First-principles data

Calculations on a neutral vacant tellurium site (Va_Te) in Nb2Se3Te in P-6m2 (calculated in a cell of 36 atoms) with MGGAC yield a density of electronic states g(E) within roughly 0.4 eV on either side of the Fermi level of 0.655 states/eV per atom. Calculations on copper incorporated on the cobalt sublattice (Cu_Co) (site 1 of 2) in CoMg in Fd-3m (1/12 substitution) with PBEsol yield a substitutional energy of 0.13 eV. Calculations on the (10-11) surface of W7Co6 in R-3m (8.1 Å film) with PBEsol yield a WF of 4.66 eV. Calculations on Pt substituting for Cu in wurtzite-stannite Cu2ZnGeS4 in Pmn21 (1 in 8) with r2SCAN yield a substitutional energy of 1.66 eV. With PBEsol+DMFT, we obtain for As4Ba4Mn3N2Ni in P1 a theoretical energy band gap of 0.00 eV. Calculations on the (010) surface of CuHgO2 in C2/m (6.0 Å film) with PBEsol yield a surface energy per unit area of 1.24 J m⁻². Calculations on an AlCCrZr(11-20) slab in P-6m2 (4.6 Å slab) with r2SCAN yield a magnetic moment per atom of 0.02 μB per atom. With r²SCAN+SOC, we obtain for a neutral Au vacancy (site 1 of 4) in Au4In3Sb3 in P3m1 (30-atom cell, from the pure elements) (remark: doubtful: it includes the strain energy of another functional's geometry) an E_f of 0.53 eV. With r²SCAN+D3(BJ)-ATM, we obtain for a BiO12Sc6(10-11) slab in R-3 (11.9 Å slab) a WF of 6.70 eV. With vdW-DF-C09, we obtain for an Ag2IrY3(10-10) slab in P-3m1 (12.8 Å slab) a WF of 2.87 eV. Calculations on BaGa in I4/mmm with PBEsol yield an average volume per atom of 30.8 Å3/atom. With SevenNet-l3i5 (machine-learned potential), we obtain for ScNb2O6 in P21/c a VRH shear modulus G of 65.06 GPa, a Young's modulus E in the Hill approximation of 174.8 GPa, a ν_VRH of 0.344, a longitudinal wave speed cL in a polycrystal of 7.455 km s⁻¹, a transverse sound velocity vt of the polycrystalline aggregate of 3.639 km s⁻¹ and a Debye temperature ΘD from the average sound velocity of 527.6 K. Calculations on Ir substituting for Ta in B-Ta2O5 in C2/c (1 in 8) with r2SCAN (remark: doubtful: the result may have an error that comes from the set-up or the analysis) yield a maximum local spin moment of 0.796 μB. Calculations on an atomically thin sheet of In2SeTe in Cm (1-layer slab) with r²SCAN+D3(BJ) (remark: doubtful) yield an IP of 5.53 eV. Calculations on In4Sn2GaBi in P-4m2 with LDA (remark: doubtful: it includes the strain energy of another functional's geometry) yield a formation energy referenced to the P4/mmm phases of In6GaBi and Sn6GaBi of 2.717 meV/atom. With HSE06, we obtain for an atomically thin sheet of MoSTe in Imm2 (2-layer-thick film) a theoretical smallest valence-to-conduction band gap at the same k-point of 1.596 eV. With PBEsol, we obtain for the (001) surface of Ge4Si in I41/amd (14.0 Å film, hydrogen-capped) an electron affinity (EA) of 3.74 eV. Calculations on a MoPtTiV(110) slab in F-43m (8.7 Å slab) with r2SCAN yield a WF of 4.69 eV. Calculations on a Ge2Rh2U(100) slab in P4/nmm (4.1 Å slab) with PBEsol (remark: not the ground state) yield a magnetic moment per atom of 0.33 μB per atom. With HISS, we obtain for an AgFO(010) slab in C2/m (4.8 Å slab) (remark: doubtful: the cells may be in different spin or electronic states, so their differences needn't come from the stated change) a theoretical smallest valence-to-conduction band gap at the same k-point of 1.004 eV. With PBEsol, we obtain for the (010) surface of RbCo3O6 in C2/m (4.2 Å film) a magnetic moment per atom of 0.61 μB per atom. With r²SCAN+D3(BJ), we obtain for niobium incorporated on the silicon sublattice (Nb_Si) in 1T-SiTe2 in P-3m1 (1/18 substitution) a cell parameter a of 3.792 Å, a unit cell dimension c of 6.744 Å, an average distance from the dopant site to its 6 nearest neighbors of 2.766 Å and a lattice volume change on a per-atom basis of 0.616 %. With PBEsol+DMFT, we obtain for a Cu3SiTi2(10-10) slab in P63/mmc (8.4 Å slab) a theoretical energy band gap of 0.00 eV. Calculations on Cs2K2NiO4 in Cm with optPBE-vdW (remark: doubtful: it includes the strain energy of another functional's geometry) yield a heat of formation of -1.24 eV atom⁻¹. Calculations on AgAl3Cu in P-3m1 with PBEsol yield an average volume per atom of 16.0 Å3/atom. With PBEsol+D3(BJ), we obtain for a neutral fluorine interstitial (F_i) in Al2Ga3In3Sb8 in Cm (48-atom supercell, referenced to the pure elements) (remark: doubtful: it includes the strain energy of another functional's geometry) an E_f of -2.61 eV. With SevenNet-0 (machine-learned potential), we obtain for an AuPt2Zn7(11-20) slab in P3m1 (6.4 Å slab) a surface energy per unit area of 0.73 J m⁻². With PBEsol+DMFT, we obtain for a BaO5RhSr2(010) slab in Immm (11.9 Å slab) a max. long-lived d moment (PM state) of 1.297 μB and a largest instantaneous d-shell magnetic moment of 1.857 μB. With LDA, we obtain for AlAs2Ga4P3 in R3m a direction-averaged hole mass mh (harmonic mean) of 0.153 m₀. Calculations on a CuLa3O6(110) slab in P2/m (6.3 Å slab) with HSE06 yield an IP of 6.05 eV. Calculations on an In5Ir2(001) slab in C2/c (11.4 Å slab) with PBEsol yield a density of electronic states g(E) within roughly 0.2 eV on either side of the Fermi level of 0.397 states/eV per atom. With MACE-MPA-0 (machine-learned potential), we obtain for Ca2GeO6Ti in I4/m (remark: doubtful: the cell and its end members may not have kept one structure) a formation energy referenced to the I4/mcm phases of CaTiO3 and CaGeO3 of -23.00 meV/atom.